## Cl_O defect in amorphous InGaZnO4 with a low mass density of 5.53 g cm⁻³, average over sites
HSE06 (relaxed in HSE06) results
remark: a learned potential made the glass; not checked against measurements; a lower hop is often missed; one hop doesn't show how mobile it is; the sites that gave a value needn't be typical
lowest single-hop migration barrier of Cl, charge +1: 0.96 eV

## TiSi in No. 62, vacancy-assisted Cd migration, Si-site substitution plus Si vacancy, b < c < a cell convention
r2SCAN results
remark: not checked against measurements
vacancy–solute binding energy, positive for attraction: 0.13 eV